First-principles data

## Hg2ZnSe3 in Cc, interstitial Se
r2SCAN+rVV10, against HSE06's band edges results
donor transition level below the conduction band minimum: 0.25 eV
ionisation energy of the defect's deepest level with respect to the closer band edge: 0.25 eV

## 2H-gallium(II) sulfide, Li in an interstitial position
a hydrogen-like model (on r2SCAN+rVV10's band mass) results
remark: a hydrogen-like estimate
donor transition level below the conduction band minimum: 0.11 eV
ionisation energy of the defect's deepest level with respect to the closer band edge: 0.11 eV

## BaBi2O4 in C2/m, interstitial Co
r2SCAN+rVV10, against HSE06's band edges results
donor transition level below the conduction band minimum: 0.98 eV
acceptor ionization energy: 3.40 eV
ionisation energy of the defect's deepest level with respect to the closer band edge: 1.07 eV

## 3C-SiC in F-43m, Fe on Si's site
r2SCAN, against HSE06's band edges results
donor transition level below the conduction band minimum: 1.22 eV
acceptor ionization energy: 1.55 eV

## KSi2P3 in C2/c, Sc on Si's site
r2SCAN, against HSE06's band edges results
donor transition level below the conduction band minimum: 1.02 eV
acceptor ionization energy: 0.66 eV
ionisation energy of the defect's deepest level with respect to the closer band edge: 0.66 eV

## monoclinic AlGa2InO6 in C2/c, Be in an interstitial position
a hydrogen-like model (on r2SCAN's band mass) results
remark: a hydrogen-like estimate
donor transition level below the conduction band minimum: 0.04 eV
ionisation energy of the defect's deepest level with respect to the closer band edge: 0.15 eV

## tetragonal Al2CS in I-42d, Cu-on-Al substitution
r2SCAN, against HSE06's band edges results
donor transition level below the conduction band minimum: 2.03 eV
acceptor ionization energy: 1.37 eV
ionisation energy of the defect's deepest level with respect to the closer band edge: 1.15 eV
defect-related photoluminescence (PL) peak energy: 1.12 eV
classical energy barrier to non-radiative capture at the defect: 1.22 eV

## M'-type yttrium tantalate, Th-on-Ta substitution
r2SCAN, against HSE06's band edges results
donor transition level below the conduction band minimum: 4.84 eV
acceptor ionization energy: 1.40 eV
ionisation energy of the defect's deepest level with respect to the closer band edge: 1.40 eV
defect-related photoluminescence (PL) peak energy: 3.64 eV
classical energy barrier to non-radiative capture at the defect: 5.21 eV

## tetragonal AgGaMg2Te4 in I-42m, vanadium-on-Ga substitution
r2SCAN+rVV10, against HSE06's band edges results
donor transition level below the conduction band minimum: 1.96 eV
acceptor ionization energy: 1.70 eV
ionisation energy of the defect's deepest level with respect to the closer band edge: 0.48 eV

## tetragonal AlCu2InTe4 in I-4, Fe-on-Cu substitution
r2SCAN+rVV10, against HSE06's band edges results
donor transition level below the conduction band minimum: 0.96 eV
ionisation energy of the defect's deepest level with respect to the closer band edge: 0.59 eV
defect-related photoluminescence (PL) peak energy: 0.87 eV
classical energy barrier to non-radiative capture at the defect: 1.97 eV

## orthorhombic GaMg2N4Sb in Pmn2_1, Zn in an interstitial position
a hydrogen-like model (on r2SCAN's band mass) results
remark: a hydrogen-like estimate
donor transition level below the conduction band minimum: 0.03 eV
ionisation energy of the defect's deepest level with respect to the closer band edge: 0.14 eV

## La3Ga5O12 in Ia-3d, interstitial H
r2SCAN, against HSE06's band edges results
donor transition level below the conduction band minimum: 0.92 eV
acceptor ionization energy: 3.85 eV
ionisation energy of the defect's deepest level with respect to the closer band edge: 0.92 eV
ΔE_form(H_i, q = +1, EF = E_VBM) for a H2 gas reservoir: -2.10 eV

## tetragonal AsGa4Sb3 in I-42m, Zn in an interstitial position
r2SCAN+rVV10, against HSE06's band edges results
donor transition level below the conduction band minimum: 0.55 eV
ionisation energy of the defect's deepest level with respect to the closer band edge: 0.32 eV

## tetragonal HfO4Sr2 in P4_2/ncm, Bi-on-Hf substitution
r2SCAN, against HSE06's band edges results
donor transition level below the conduction band minimum: 2.58 eV
acceptor ionization energy: 2.85 eV
ionisation energy of the defect's deepest level with respect to the closer band edge: 2.58 eV

## trigonal CHf2N4 in P-3m1, Pt-on-Hf substitution
r2SCAN, against HSE06's band edges results
donor transition level below the conduction band minimum: 2.72 eV
acceptor ionization energy: 1.55 eV
ionisation energy of the defect's deepest level with respect to the closer band edge: 1.55 eV
defect-related photoluminescence (PL) peak energy: 0.47 eV
classical energy barrier to non-radiative capture at the defect: 0.04 eV

## 1T-titanium disulfide, Mg in an interstitial position
a hydrogen-like model (on r2SCAN+rVV10's band mass) results
remark: a hydrogen-like estimate
donor transition level below the conduction band minimum: 0.00 eV
ionisation energy of the defect's deepest level with respect to the closer band edge: 0.01 eV

## orthorhombic Cl2HLa2N in Ibam, O-on-H substitution
r2SCAN, against HSE06's band edges results
donor transition level below the conduction band minimum: 2.75 eV
acceptor ionization energy: 1.27 eV
ionisation energy of the defect's deepest level with respect to the closer band edge: 1.27 eV

## keutschite (AgAsCu2S4), N in an interstitial position
r2SCAN, against HSE06's band edges results
donor transition level below the conduction band minimum: 0.70 eV
acceptor ionization energy: 1.07 eV
ionisation energy of the defect's deepest level with respect to the closer band edge: 0.50 eV

## Cu2In2Te3S in C2, interstitial Be
r2SCAN+rVV10, against HSE06's band edges results
donor transition level below the conduction band minimum: 0.52 eV
ionisation energy of the defect's deepest level with respect to the closer band edge: 0.47 eV

## monoclinic Ga3InN4 in Cm, Pt-on-In substitution
r2SCAN, against HSE06's band edges results
donor transition level below the conduction band minimum: 0.97 eV
acceptor ionization energy: 2.03 eV
ionisation energy of the defect's deepest level with respect to the closer band edge: 0.97 eV

## alpha-quartz silica in P3_221, vanadium-on-Si substitution
r2SCAN, against HSE06's band edges results
donor transition level below the conduction band minimum: 4.47 eV
acceptor ionization energy: 5.17 eV
ionisation energy of the defect's deepest level with respect to the closer band edge: 3.31 eV

## tetragonal CdGe2P4Zn in I-4, Ni-on-Ge substitution
r2SCAN, against HSE06's band edges results
donor transition level below the conduction band minimum: 1.54 eV
acceptor ionization energy: 0.74 eV
ionisation energy of the defect's deepest level with respect to the closer band edge: 0.74 eV

## orthorhombic MgP2 in Pna2_1, Sc-on-P substitution
r2SCAN, against HSE06's band edges results
donor transition level below the conduction band minimum: 1.03 eV
acceptor ionization energy: 2.05 eV
ionisation energy of the defect's deepest level with respect to the closer band edge: 1.02 eV
defect-related photoluminescence (PL) peak energy: 0.46 eV
classical energy barrier to non-radiative capture at the defect: 0.09 eV

## orthorhombic vanadium pentoxide (V2O5) in Pnma, Re-on-vanadium substitution
r2SCAN+rVV10, against HSE06's band edges results
donor transition level below the conduction band minimum: 0.69 eV
ionisation energy of the defect's deepest level with respect to the closer band edge: 1.47 eV

## tetragonal As4Be2SiSn in I-4, Tl-on-Be substitution
a hydrogen-like model (on r2SCAN's band mass) results
remark: a hydrogen-like estimate
donor transition level below the conduction band minimum: 0.03 eV
ionisation energy of the defect's deepest level with respect to the closer band edge: 0.03 eV

## rhombohedral Mg4SSe3 in R3m, P in an interstitial position
r2SCAN+rVV10, against HSE06's band edges results
donor transition level below the conduction band minimum: 2.35 eV
acceptor ionization energy: 2.35 eV
ionisation energy of the defect's deepest level with respect to the closer band edge: 1.34 eV

## CdI2-type silicon disulfide, Ni in an interstitial position
r2SCAN+rVV10, against HSE06's band edges results
donor transition level below the conduction band minimum: 0.78 eV
ionisation energy of the defect's deepest level with respect to the closer band edge: 0.78 eV

## cubic HgMg3Te4 in P-43m, F in an interstitial position
r2SCAN+rVV10, against HSE06's band edges results
donor transition level below the conduction band minimum: 1.54 eV
acceptor ionization energy: 0.45 eV
ionisation energy of the defect's deepest level with respect to the closer band edge: 0.45 eV

## hexagonal molybdenum dinitride (MoN2) in P-6m2, Br-on-N substitution
r2SCAN, against HSE06's band edges results
donor transition level below the conduction band minimum: 0.37 eV
ionisation energy of the defect's deepest level with respect to the closer band edge: 0.62 eV

## monoclinic Ga2Se5 in C2/m, Ni in an interstitial position
r2SCAN+rVV10, against HSE06's band edges results
donor transition level below the conduction band minimum: 0.92 eV
acceptor ionization energy: 1.68 eV
ionisation energy of the defect's deepest level with respect to the closer band edge: 0.93 eV

## rhombohedral As2STe2 in R-3m, Na in an interstitial position
a hydrogen-like model (on r2SCAN+rVV10's band mass) results
remark: a hydrogen-like estimate
donor transition level below the conduction band minimum: 0.00 eV
ionisation energy of the defect's deepest level with respect to the closer band edge: 0.00 eV

## cubic O7TiV2 in Pa-3, Ga-on-Ti substitution
r2SCAN, against HSE06's band edges results
donor transition level below the conduction band minimum: 2.53 eV
acceptor ionization energy: 0.90 eV
ionisation energy of the defect's deepest level with respect to the closer band edge: 0.90 eV
defect-related photoluminescence (PL) peak energy: 2.03 eV
classical energy barrier to non-radiative capture at the defect: 1.36 eV